Computed values

Q: What does r2SCAN+rVV10 give for C14H12FeN2O6 (#15)?
A: The nearest-neighbour H–C distance is 1.08 Å, the nearest-neighbour C–O distance is 1.25 Å, the nearest-neighbour N–C distance is 1.34 Å and the nearest-neighbour Fe–O distance is 2.08 Å.

Task: estimate the DFT-r2SCAN result for AgInNpS4 (#74).
Answer: nearest-neighbour Ag–S distance 2.56 Å, nearest-neighbour In–S distance 2.62 Å and nearest-neighbour Np–S distance 2.70 Å

Task: estimate the DFT-r2SCAN result for FeCuSb (#129).
Answer: nearest-neighbour Fe–Cu distance 2.62 Å and nearest-neighbour Cu–Sb distance 2.67 Å

Q: What does r2SCAN+rVV10 give for C3H12B5NO10 (#2)?
A: The nearest-neighbour H–O distance is 0.97 Å, the nearest-neighbour H–N distance is 1.02 Å, the nearest-neighbour C–H distance is 1.08 Å and the nearest-neighbour B–O distance is 1.35 Å.

Task: estimate the DFT-r2SCAN result for ScCu2Al2 (#139).
Answer: Cu–Cu nearest-neighbor distance 2.29 Å, nearest-neighbour Cu–Al distance 2.43 Å and nearest-neighbour Sc–Cu distance 3.00 Å

Task: estimate the r2SCAN+rVV10 result for NiV2S5 (Cmcm).
Answer: nearest-neighbour Ni–S distance 2.15 Å and nearest-neighbour V–S distance 2.32 Å

Q: What does DFT-r2SCAN give for SrCeV2O8 (I-4m2)?
A: The nearest-neighbour V–O distance is 1.71 Å, the nearest-neighbour Ce–O distance is 2.37 Å and the nearest-neighbour Sr–O distance is 2.45 Å.

Task: estimate the DFT-r2SCAN result for Sr2ZnGa (P4/mmm).
Answer: nearest-neighbour Sr–Ga distance 3.36 Å and nearest-neighbour Sr–Zn distance 3.37 Å

Q: What does r2SCAN+rVV10 give for rubidium hexaiodotellurate (Rb2TeI6) (#225)?
A: The nearest-neighbour Te–I distance is 2.93 Å and the nearest-neighbour Rb–I distance is 4.09 Å.

Q: What does DFT-r2SCAN give for BaIn(BF4)F2 (#1)?
A: The nearest-neighbour B–F distance is 1.38 Å, the nearest-neighbour In–F distance is 2.28 Å and the nearest-neighbour Ba–F distance is 2.59 Å.

Q: What does DFT-r2SCAN give for CrNiIr2 (#139)?
A: The nearest-neighbour Cr–Ir distance is 2.62 Å and the nearest-neighbour Ni–Ir distance is 2.62 Å.

Q: What does DFT-r2SCAN give for LaCoIn (#12)?
A: The nearest-neighbour La–Co distance is 2.37 Å and the nearest-neighbour Co–In distance is 2.68 Å.

Task: estimate the DFT-r2SCAN result for La3Zn3Al8 (#71).
Answer: nearest-neighbour Zn–Al distance 2.57 Å, Al–Al nearest-neighbor distance 2.70 Å, nearest-neighbour La–Zn distance 3.22 Å and nearest-neighbour La–Al distance 3.24 Å

Q: What does r2SCAN+U give for K2UPuO6 (Fm-3m)?
A: The nearest-neighbour U–O distance is 2.08 Å, the nearest-neighbour Pu–O distance is 2.22 Å and the nearest-neighbour K–O distance is 3.05 Å.

Q: What does DFT-r2SCAN give for AcGa2BO6 (C2/c)?
A: The nearest-neighbour B–O distance is 1.45 Å, the nearest-neighbour Ga–O distance is 1.81 Å and the nearest-neighbour Ac–O distance is 2.49 Å.

Task: estimate the r2SCAN+rVV10 result for AgBrCl (#8).
Answer: nearest-neighbour Ag–Cl distance 2.48 Å and nearest-neighbour Ag–Br distance 2.59 Å

Q: What does r2SCAN+rVV10 give for Tl2(SH)Br (#11)?
A: The nearest-neighbour H–S distance is 1.35 Å, the nearest-neighbour H–Br distance is 3.04 Å, the nearest-neighbour Tl–S distance is 3.07 Å and the nearest-neighbour Tl–Br distance is 3.08 Å.

Q: What does DFT-r2SCAN give for K2YNpO6 (#225)?
A: The nearest-neighbour Np–O distance is 2.01 Å, the nearest-neighbour Y–O distance is 2.25 Å and the nearest-neighbour K–O distance is 3.01 Å.

Q: What does DFT-r2SCAN give for Na2CdZrS4 (#10)?
A: The nearest-neighbour Zr–S distance is 2.58 Å, the nearest-neighbour Cd–S distance is 2.66 Å and the nearest-neighbour Na–S distance is 2.79 Å.

Task: estimate the DFT-r2SCAN result for ZrAgAu2 (#59).
Answer: nearest-neighbour Ag–Au distance 2.86 Å and nearest-neighbour Zr–Au distance 2.89 Å

Q: What does DFT-r2SCAN give for Sc5Pd4Pt (P4/mmm)?
A: The nearest-neighbour Sc–Pt distance is 2.84 Å and the nearest-neighbour Sc–Pd distance is 2.85 Å.

Q: What does r2SCAN+rVV10 give for Sr2CdO2I2 (#14)?
A: The nearest-neighbour Cd–O distance is 2.09 Å, the nearest-neighbour Sr–O distance is 2.46 Å and the nearest-neighbour Cd–I distance is 3.10 Å.

Task: estimate the r2SCAN+rVV10 result for Rb6Au2OBr2 (#12).
Answer: nearest-neighbour Rb–O distance 2.71 Å, nearest-neighbour Rb–Br distance 3.33 Å and nearest-neighbour Rb–Au distance 3.43 Å

Task: estimate the DFT-r2SCAN result for NbMnRuZn (#216).
Answer: nearest-neighbour Mn–Zn distance 2.67 Å, nearest-neighbour Nb–Mn distance 2.67 Å and nearest-neighbour Nb–Ru distance 2.67 Å